[r2SCAN-D4/SMD//B3LYP-D4 with 12 explicit outer waters] the aqueous equilibrium [Ru(H2O)6]²⁺ + C2H3N3 ⇌ [Ru(C2H3N3)(H2O)5]²⁺ + H2O, ligand, in any protonation state: 1,2,4-triazole (remark: the same calculation in ωB97M-V/SMD missed its lab check; the method's mean absolute error on like measurements is 1.9 log units; a structure keeps a stray imaginary mode): log stability constant (log₁₀ K) at 25 °C = 10.7
[PBE0-D3(BJ)/SMD//B3LYP-D4 with no outer waters] the aqueous equilibrium [Zn(H2O)6]²⁺ + N2H4 ⇌ [Zn(N2H4)(H2O)5]²⁺ + H2O, ligand, in any protonation state: hydrazine (remark: the same calculation in ωB97M-V/SMD missed its lab check; the method's mean absolute error on like measurements is 8.8 log units): log stability constant (log₁₀ K) at 25 °C = 4.5
[r2SCAN-D4/SMD//B3LYP-D4 with 12 explicit outer waters] aqueous ligand exchange [RhCl(H2O)5]²⁺ + Cl⁻ → [RhCl2(H2O)4]⁺ + H2O (remark: the same calculation in ωB97M-V/SMD missed its lab check; the method's mean absolute error on like measurements is 1.9 log units): log stability constant (log₁₀ K) at 25 °C = 1.5
[ωB97M-V/SMD//B3LYP-D4 with 12 explicit outer waters] formation of [NiF3(H2O)3]⁻ from [NiF2(H2O)4] and F⁻ in water with release of H2O (remark: this method missed its lab check; the method's mean absolute error on like measurements is 1.8 log units): log stability constant (log₁₀ K) at 25 °C = -1.1, standard reaction free energy ΔG° at 25 °C = 6.3 kJ/mol
[PBE0-D3(BJ)/SMD//B3LYP-D4 with 12 explicit outer waters] aqueous-phase ligand substitution [Cu(H2O)6]²⁺ + CHN4⁻ → [Cu(CHN4)(H2O)4]⁺ + 2 H2O, ligand, in any protonation state: tetrazolate (remark: the same calculation in ωB97M-V/SMD missed its lab check; the method's mean absolute error on like measurements is 2.2 log units): log stability constant (log₁₀ K) at 25 °C = 6.6
[PBE0-D3(BJ)/SMD//B3LYP-D4 with 12 explicit outer waters] [Co(H2O)6]^3+ + H3SiO4^- <=> [Co(H3SiO4)(H2O)5]^2+ + H2O (aqueous), ligand, in any protonation state: silicate (remark: the same calculation in ωB97M-V/SMD missed its lab check; the method's mean absolute error on like measurements is 2.2 log units): log stability constant (log₁₀ K) at 25 °C = 6.0
[PBE0-D3(BJ)/SMD//B3LYP-D4 with no outer waters] Cl⁻ binding to [InCl2(H2O)4]⁺ in water (giving [InCl3(H2O)3] + H2O) (remark: the same calculation in ωB97M-V/SMD missed its lab check; the method's mean absolute error on like measurements is 8.8 log units): log stability constant (log₁₀ K) at 25 °C = 9.9
[ωB97M-V/C-PCM//B3LYP-D4 with no outer waters] the aqueous equilibrium [BiF2(H2O)5]⁺ + F⁻ ⇌ [BiF3(H2O)2] + 3 H2O (remark: the same calculation in ωB97M-V/SMD missed its lab check): log stability constant (log₁₀ K) at 25 °C = 19.9
[LC-ωPBE-D3(BJ)/SMD//B3LYP-D4 with no outer waters] the aqueous equilibrium [Cr(H2O)6]³⁺ + C3H3N2⁻ ⇌ [Cr(C3H4N2)(OH)(H2O)4]²⁺ + H2O, ligand, in any protonation state: pyrazole (remark: the same calculation in ωB97M-V/SMD missed its lab check; the method's mean absolute error on like measurements is 8.8 log units): log stability constant (log₁₀ K) at 25 °C = 30.3
[r2SCAN-D4/SMD//B3LYP-D4 with no outer waters] formation of [Bi(C3H4N2)(H2O)7]³⁺ from [Bi(H2O)8]³⁺ and C3H4N2 in water with loss of H2O, ligand, in any protonation state: pyrazole (remark: the same calculation in ωB97M-V/SMD missed its lab check; the method's mean absolute error on like measurements is 8.8 log units): log stability constant (log₁₀ K) at 25 °C = 0.7
[DLPNO-CCSD(T)/CBS//B3LYP-D4 plus ωB97M-V/SMD solvation with no outer waters] [Ga(H2O)6]^3+ + HS^- <=> [Ga(HS)(H2O)5]^2+ + H2O (aqueous), ligand, in any protonation state: sulfide (remark: the same calculation in ωB97M-V/SMD missed its lab check; the method's mean absolute error on like measurements is 9.5 log units): log stability constant (log₁₀ K) at 25 °C = 19.7
[PBE0-D3(BJ)/SMD//B3LYP-D4 with 12 explicit outer waters] the aqueous equilibrium [Co(H2O)6]²⁺ + Br⁻ ⇌ [CoBr(H2O)5]⁺ + H2O (remark: the same calculation in ωB97M-V/SMD missed its lab check; the method's mean absolute error on like measurements is 2.2 log units): log stability constant (log₁₀ K) at 25 °C = 1.3
[PBE0-D3(BJ)/SMD//B3LYP-D4 with no outer waters] binding of HO2⁻ to [Ni(HO2)2(H2O)4] in water to give [Ni(HO2)3(H2O)3]⁻ and H2O, ligand, in any protonation state: peroxide (remark: the same calculation in ωB97M-V/SMD missed its lab check; the method's mean absolute error on like measurements is 8.8 log units): log stability constant (log₁₀ K) at 25 °C = 8.9
[r2SCAN-D4/SMD//B3LYP-D4 with 12 explicit outer waters] F⁻ binding to [MoF2(H2O)4]⁺ in water (giving [MoF3(H2O)3] + H2O) (remark: the same calculation in ωB97M-V/SMD missed its lab check; the method's mean absolute error on like measurements is 1.9 log units): log stability constant (log₁₀ K) at 25 °C = 3.9
[PBE0-D3(BJ)/SMD//B3LYP-D4 with 12 explicit outer waters] [Ru(H2O)6]^3+ + C3H3N2^- <=> [Ru(C3H4N2)(OH)(H2O)4]^2+ + H2O (aqueous), ligand, in any protonation state: imidazole (remark: the same calculation in ωB97M-V/SMD missed its lab check; the method's mean absolute error on like measurements is 2.2 log units): log stability constant (log₁₀ K) at 25 °C = 26.1
[ωB97M-V/C-PCM//B3LYP-D4 with no outer waters] aqueous equilibrium [Ce(H2O)9]⁴⁺ + C2O4²⁻ ⇌ [Ce(C2O4)(H2O)6]²⁺ + 3 H2O, ligand, in any protonation state: oxalate (remark: the same calculation in ωB97M-V/SMD missed its lab check): log stability constant (log₁₀ K) at 25 °C = 41.7
[ωB97M-V/SMD//B3LYP-D4 with no outer waters] the aqueous equilibrium [Cu(H2O)4]⁺ + NO2⁻ ⇌ [Cu(NO2)(H2O)3] + H2O, ligand, in any protonation state: nitrite (remark: this method missed its lab check; the method's mean absolute error on like measurements is 8.1 log units): log stability constant (log₁₀ K) at 25 °C = 4.0, standard reaction free energy ΔG° at 25 °C = -22.8 kJ/mol
[ωB97M-V/C-PCM//B3LYP-D4 with no outer waters] solution-phase equilibrium C4H4O6²⁻ + [Ni(H2O)6]²⁺ ⇌ [Ni(C4H4O6)(H2O)5]⁰ + H2O (solvent: water), ligand, in any protonation state: L-tartrate (remark: the same calculation in ωB97M-V/SMD missed its lab check): log stability constant (log₁₀ K) at 25 °C = 16.9
[ωB97M-V/SMD//B3LYP-D4 with no outer waters] displacement of 3 H2O from aqueous [Al(H2O)6]³⁺ by one C7H3NO4²⁻ ion to form [Al(C7H3NO4)(H2O)3]⁺, ligand, in any protonation state: dipicolinate (remark: this method missed its lab check; the method's mean absolute error on like measurements is 8.1 log units): log stability constant (log₁₀ K) at 25 °C = 28.0, standard reaction free energy ΔG° at 25 °C = -159.9 kJ/mol
[ωB97M-V/SMD//B3LYP-D4 with 12 explicit outer waters] displacement of 3 H2O from aqueous [Bi(H2O)8]³⁺ by one C4H4O6²⁻ ion to form [Bi(C4H4O6)(H2O)5]⁺, ligand, in any protonation state: L-tartrate (remark: this method missed its lab check; the method's mean absolute error on like measurements is 1.8 log units): log stability constant (log₁₀ K) at 25 °C = 7.9, standard reaction free energy ΔG° at 25 °C = -44.8 kJ/mol
[LC-ωPBE-D3(BJ)/SMD//B3LYP-D4 with no outer waters] aqueous equilibrium [Ce(H2O)9]⁴⁺ + C4H4O6²⁻ ⇌ [Ce(C4H4O6)(H2O)6]²⁺ + 3 H2O, ligand, in any protonation state: L-tartrate (remark: the same calculation in ωB97M-V/SMD missed its lab check; the method's mean absolute error on like measurements is 8.8 log units): log stability constant (log₁₀ K) at 25 °C = 27.5
[LC-ωPBE-D3(BJ)/SMD//B3LYP-D4 with no outer waters] [Au(H2O)2]⁺(aq) + NH3(aq) ⇌ [Au(NH3)(H2O)]⁺(aq) + H2O (remark: the same calculation in ωB97M-V/SMD missed its lab check; the method's mean absolute error on like measurements is 8.8 log units): log stability constant (log₁₀ K) at 25 °C = 16.0
[ωB97M-V/SMD//B3LYP-D4 with no outer waters] ligand exchange [TiF(H2O)5]³⁺ + F⁻ → [TiF2(H2O)4]²⁺ + H2O in water (remark: this method missed its lab check; the method's mean absolute error on like measurements is 8.1 log units): log stability constant (log₁₀ K) at 25 °C = 35.4, standard reaction free energy ΔG° at 25 °C = -202.0 kJ/mol
[LC-ωPBE-D3(BJ)/SMD//B3LYP-D4 with no outer waters] aqueous-phase ligand substitution [Hg(H2O)6]²⁺ + C3H3N2⁻ → [Hg(C3H4N2)(OH)(H2O)]⁺ + 4 H2O, ligand, in any protonation state: pyrazole (remark: the same calculation in ωB97M-V/SMD missed its lab check; the method's mean absolute error on like measurements is 8.8 log units): log stability constant (log₁₀ K) at 25 °C = 33.0